First-principles data

short-circuited TiC(111)/ZnO(0001)/TiC(111) capacitor with a wurtzite film and Ti-terminated electrodes, 8 cation planes thick, rock-salt TiC strained to fit the film, single domain
functional: r²SCAN+rVV10
remark: not checked against measurements; the electrode is strained by up to 5.7%; an interface reacted; a band edge is near the Fermi level in r2SCAN+rVV10, so carriers may spill into the film
out-of-plane zero-field polarization of the structure at the film center, relative to the layered hexagonal phase: 89.9 μC/cm²

monoclinic ZrO2 [P21/c], Sr on Zr's site next to Ta on Zr's site, charge 0, spin 1/2, about C1 symmetry, nucleus: O with 1 O at 2.09 Å and 4 Zr at 2.22 to 2.47 Å, 2.09 Å from the atom with the most spin
functional: r²SCAN on HSE06 geometries
remark: this charge is never the stable one
¹⁷O quadrupole coupling constant: -6.32 MHz
atomic spin population (Voronoi partitioning): 0.424 electrons

baddeleyite-type HfO2, silicon-for-hafnium substitution next to a tungsten-for-hafnium substitution, charge -2, spin 1, about C1 symmetry, nucleus: O with 1 Si at 1.67 Å, 1 Hf at 2.15 Å and 1 W at 2.15 Å, 2.15 Å from the atom with the most spin
functional: r²SCAN on HSE06 geometries
remark: may be spin-contaminated; in a test radical the isotropic part was over 25% off the all-electron value
¹⁷O isotropic hyperfine coupling constant: 22.3 MHz
anisotropic ¹⁷O hyperfine coupling constant b (A∥ = a + 2b): 5.66 MHz

Si, selenium on a lattice site next to interstitial chlorine, charge 0, spin 1/2, about Cs symmetry, nucleus: Si with 4 Si at 2.36 to 2.37 Å, 5.84 Å from the atom with the most spin, mean of 2 alike
functional: DFT-HSE06
remark: probably depends on the cell's size; sensitive to the k-mesh; the isotropic part lacks core polarization
isotropic part of the ²⁹Si hyperfine tensor: -21.6 MHz
anisotropic ²⁹Si hyperfine constant b (A∥ = a + 2b): -0.20 MHz

gaseous BMePh, name: methyl(phenyl)boron
functional: ωB97M-V//ωB97X-D3(BJ)
remark: not checked against measurements; a ground state's spin is unsure
adiabatic electron affinity (EA_a): 0.48 eV

polar tetragonal (P4mm) PbZr0.5Ti0.5O3(001) slab between the (001) faces of two short-circuited aluminum electrodes, 16 cation planes thick, ending in (Zr,Ti)O2 below and PbO above, ordered alloy, fcc Al strained to fit the film, abrupt single-domain model, polarized toward the top interface, at the interface that the polarization points toward
functional: r²SCAN+rVV10
remark: not checked against measurements; an electrode reconstructed
interfacial separation (outermost film cations to first electrode plane): 2.14 angstrom
buckling of the first electrode layer: 1.44 angstrom
Q_Bader/A of the electrode's nearer half: 1.94 e/nm²
⟨q_Bader⟩ of the film's outermost O atoms: -1.30 e
maximum O–cation rumpling at the film's termination (positive for O outward): -0.70 angstrom

vitreous ZnSnO3, reaction Zn-O + H2O → Zn-OH + H-O of one molecule with one Zn-O bond, at one 2.06 Å bond picked as typical, with the attacked Zn bonded to 4 O, and the leaving O to 3 Zn and 1 Sn at angles of 86°, 109° and 118° to the bond, with the molecule beside it, before it reacts
functional: r²SCAN+rVV10
remark: a learned potential made the glass; other bonds change too
Zn···O separation of the attacked centre and the leaving atom: 2.14 angstrom
r(Zn_attacked–O_molecule): 2.63 angstrom
interatomic distance between the reacting molecule's O and the migrating H: 1.05 angstrom
r(leaving O···transferred H): 2.87 angstrom

gaseous ScCl3(OMe2), name: trichloro(dimethyl ether)scandium
functional: G0W0@ωB97X-D3(BJ)//ωB97X-D3(BJ)
remark: not checked against measurements
EB of occupied level 1 (numbered from the HOMO, degenerate levels grouped): 11.1 eV
EB of occupied level 2 (numbered from the HOMO, degenerate levels grouped): 11.5 eV
EB of occupied level 3 (numbered from the HOMO, degenerate levels grouped): 11.7 eV
EB of occupied level 4 (numbered from the HOMO, degenerate levels grouped): 12.1 eV
EB of occupied level 5 (numbered from the HOMO, degenerate levels grouped): 12.7 eV
EB of occupied level 6 (numbered from the HOMO, degenerate levels grouped): 12.8 eV